DFT results

monoclinic As$_{4}$Ca$_{5}$P$_{4}$ (C2/m) was studied in r2SCAN meta-GGA, where its Ca RMS displacement per axis at 298 K equals 0.108 Å, its As RMS displacement per axis at 298 K equals 0.089 Å and its P RMS displacement per axis at 298 K equals 0.087 Å.
orthorhombic Ba$_{2}$SiS$_{4}$ (barium thiosilicate) (Pnma) was studied in r2SCAN+rVV10, where its Ba RMS displacement per axis at 298 K equals 0.129 Å, its Si RMS displacement per axis at 298 K equals 0.095 Å and its S RMS displacement per axis at 298 K equals 0.130 Å.